Calculated properties

PBEsol run on F diffusion along the Σ11 (113)[1-10] symmetric tilt grain boundary in bcc Mo (remark: the same calculation in r2SCAN missed its lab check) finished: segregation energy from its most stable site in bulk Mo (negative if bound) = -2.60 eV